DFT results

the reaction Rh(CH2CHCH2)(CO)2* → Rh(CH2CHCH2)(CO)* + CO* on Rh(211) precovered with 7.5 CO per nm², 1.07 nm² cell by RPBE//rev-vdW-DF2 (remark: the layer rearranges into a higher form than its reference, and a lower one may exist; the reactant is unbound in this method, so this means little) => transition-state energy relative to the adsorbed reactant 0.73 eV